First-principles data

MgCN2 [R-3m] by PBEsol → average volume per atom 7.1 Å^3/atom